AuCoS2 [P2/c], (010) surface, 13.2 Å film | DFT-LDA | work function: 5.24 eV
Al3 Ca2(100) [Fdd2], 7.6 Å film | TASK | work function: 2.66 eV
SrAg2Al2 [I4/mmm], (100) surface, 8.7 Å film | DFT-LDA | work function: 3.74 eV
Au4 Y1(110) [C2/m], 10.6 Å film | hybrid DFT (HSE06) | work function: 4.63 eV
Ir4Rh3 [I4/mmm], (001) surface, 13.3 Å film | vdW-DF2 | work function: 5.37 eV
Co2 Cu1 Ni1(11-20) [R3m], 3.7 Å film | hybrid DFT (HSE06) (remark: doubtful) | work function: 4.21 eV
Mg5La2Y [I4/mmm], (110) surface, 7.7 Å film | hybrid DFT (HSE06) | work function: 3.31 eV
HfNi2Si2 [P4/nmm], (100) surface, 3.7 Å film | vdW-DF2 | work function: 4.69 eV
Mg2 Pd3 Pt1(100) [Cmmm], 4.0 Å film | v2-sregTM | work function: 4.59 eV
NiAuSn3 [P21/c], (110) surface, 9.2 Å film | N12 | work function: 3.79 eV
MgScIrNi [F-43m], (110) surface, 6.6 Å film | DFT (r2SCAN) | work function: 4.11 eV
Co5 Cr1, (100) thin film, about 7 Å thick ({110} on the underlying cubic axes), with Fe for the outermost Co | DFT-LDA (remark: doubtful) | work function: 4.10 eV